Calculated properties

- Mg2SnSiN4 [C2], Al substituting for Sn, 1 in 4: PBE net spin magnetic moment per cell 0.999 μ_B, max. atomic spin moment m$_{s}$ 0.133 μ_B
- Pt [Fm-3m]: PBEsol density of states within about 0.2 eV of the Fermi energy 1.767 states/eV per atom, average band velocity magnitude at E$_{F}$ 4.371 10⁵ m/s
- Y-Sc-Cu compound YSc$_{3}$Cu$_{4}$ [Im$\bar{3}$m, no. 229]: r2SCAN density of states within about 0.4 eV of the Fermi energy 0.668 states/eV per atom, G$_{Hill}$ 43.97 GPa, VRH Young's modulus 113.3 GPa, max. Γ phonon freq. (computed cell) 211.7 cm-1, alloy formation enthalpy from the Pm$\bar{3}$m parent compounds YCu and ScCu 24.68 meV atom⁻¹, isotropic Poisson ratio (VRH) 0.288
- Ag-Cu-Sn compound Ag$_{2}$CuSn [Pmn2$_{1}$, no. 31], (100) surface plane, slab thickness = 6.9 Å: PBEsol (remark: doubtful) density of states within about 0.2 eV of the Fermi energy 0.322 states/eV per atom